compound  space group  case  theory  remark  result
amorphous HfO2 with 6.7 OH per nm²  -  surface Hf atom (bonded to 6 O, and to Cl of the adsorbate; 3.2 Å below the adsorbate-free surface's top heavy atom) beside intact adsorbed TiCl4, coverage 0.84 per nm²  HSE06 ΔSCF on r²SCAN+rVV10 geometries  its lab check passed, but had no case like this; one small patch, and a learned potential made the glass; its calibration, in a metal, may not carry over; a bond of the surface opens; less sure for a transition metal in a compound  Hf 4f7/2 binding energy (referenced to the vacuum level of the adsorbate-free surface, calibrated to one measured line) 21.30 eV
wurtzite GaN  P63mc  Si on Ga's site next to interstitial N, charge 0, Cs symmetry, local vibrational mode: the 10th highest of 11, in a phonon gap  r2SCAN  -  mode kinetic energy fraction on the defect Si 0.42; fractional contribution to the mode's kinetic energy from the larger contributor of 2 nitrogen atoms 1.79 Å from the defect's silicon 0.11; mode kinetic energy fraction on the defect N 0.08; proportion of the vibrational mode's kinetic energy carried by an N neighbour 1.79 Å away from the Si of the defect (lesser share of 2 such neighbours) 0.08; modal KE fraction (N neighbour, 1.77 Å from defect Si) 0.06; polar angle θ of the displacement relative to c (defect Si) 85 °
indium gallium zinc oxide  P2/m, #10  v_{In}-Al_{Zn} pair, Ga and Zn ordered in rows, charge -1, spin 1/2, on the In site with 6 O at a mean 2.19 Å, about Cs symmetry, nucleus: Ga with 5 O at 1.85 to 2.16 Å, 4.63 Å from the atom with the most spin, mean of 2 alike  HSE06  the isotropic part lacks core polarization  isotropic hf interaction constant a of ⁶⁹Ga -2.86 MHz; ⁶⁹Ga anisotropic hyperfine parameter b (A∥ = a + 2b) 0.25 MHz
gas-phase dissociative ionization e⁻ + SiMe3F → SiMe3⁺ + F + 2 e⁻  -  -  CCSD(T)//ωB97X-D3(BJ)  not checked against measurements  thermochemical threshold at 0 K 13.15 eV